Calculated properties

r2SCAN run on S replacing Si at the NiSi2(111)/α-quartz SiO2(0001) coincidence interface (Si-terminated NiSi2, O-terminated SiO2), substituting on the most open Si site, one solute atom per 0.88 nm², matched at 7:4 surface cells, rotated by 19.1°, SiO2 strained by 2.4% and 2.4% (remark: not checked against measurements; an idealized interface, with no sites tried inside the SiO2; the partner has distorted) finished: E_seg relative to a substitutional site in bulk NiSi2 (negative if bound) = -1.78 eV
r2SCAN run on P substituting for Si at the coincidence interface of Si-terminated NiSi2(111) with N-terminated TiN(111), substituting for Si 1.7 Å from the interface plane, one solute atom per 0.88 nm², matched at 7:12 surface cells, rotated by 10.9°, TiN strained by -2.8% and -2.8% (remark: not checked against measurements; an idealized interface, with no sites tried inside the TiN) finished: E_seg relative to a substitutional site in bulk NiSi2 (negative if bound) = -0.68 eV